GGA-PBEsol run on spinel CdLu2Se4, +1% biaxial strain in the (110) plane finished: electron effective mass m* = 0.13 m0
GGA-PBEsol run on Ba3HfTi2O9 (Pmm2), -1.6% uniaxial strain along [010] finished: electron effective mass m* = 0.74 m0